DFT results

We ran PET-OMAD-S (machine-learned potential) on Hf2MoRu3Si3 (Amm2) and found that its compression modulus is 214 GPa.